1. Al3As2Sb (Imm2, #44): PBEsol Voigt–Reuss–Hill shear modulus 35.25 GPa, Young's modulus (Voigt–Reuss–Hill average) 89.58 GPa, Poisson's ratio (Voigt–Reuss–Hill average) 0.271, empirical Vickers hardness estimate 5.323 GPa, longitudinal acoustic velocity (polycrystalline average) 5.348 km/s
2. A15 Mo3Al (Pm-3n): PET-OMAD-S (machine-learned potential) atomic volume 14.9 Å^3/atom
3. In2HgTeSe3 (Cm, #8): r2SCAN+D3(BJ) atomic volume 30.5 Å^3/atom
4. Ba2LaTaO6 (P21/c): MACE-MPA-0+D3(BJ) (machine-learned potential) atomic volume 16.3 Å^3/atom
5. 2H-copper aluminum oxide, -4.5% uniaxial deformation along [1-100]: PET-OMAD-S (machine-learned potential) energy relative to the unstrained structure 17.73 meV per atom, tension-positive uniaxial stress -12.90 GPa
6. Sc4Ca3O9 (R-3, #148): HSE06 theoretical energy band gap 5.32 eV
7. AuKICl (R3m, #160): DD-RSH-CAM theoretical energy band gap 6.22 eV
8. InAgRb2I4 (P2/m, #10): PET-MAD-S 1.6 (machine-learned potential) (remark: without LO-TO splitting) highest optical phonon frequency at Γ 103 cm-1
9. K3CsH4 (I4/mmm, #139), +0.8% equibiaxial strain in (001): r2SCAN (remark: without LO-TO splitting) highest optical phonon frequency at Γ 702 cm-1
10. CdCaF4 (P4/mmm, #123): BEEF-vdW mixing energy relative to CaF2 and CdF2 in the Fm-3m structure 1.480 meV per atom
11. TaNbWMo (F-43m): PET-OMAD-S (machine-learned potential) atomic volume 16.4 Å^3/atom
12. AgSrAsO4 (Cmcm, #63), with the lattice vectors of CaAgAsO4: HSE06 lowest Γ-point phonon frequency excluding acoustic modes (imaginary reported as negative) -39.16 cm-1
13. rhombohedral BiBa2SbO6: PBEsol static dielectric constant κ 32.0
14. InAlBP3 (P3m1): r2SCAN atomic volume 19.2 Å^3/atom
15. ZnZrMg (P4/nmm, #129), +3.6% equibiaxial strain in (001): optB88-vdW density of electronic states g(E) within roughly 0.2 eV on either side of the Fermi level 0.688 states/eV per atom
16. MoSbBi (I4/mmm, #139), under an applied pressure of 2 GPa: r2SCAN-L (remark: doubtful) density of electronic states g(E) within roughly 0.2 eV on either side of the Fermi level 0.563 states/eV per atom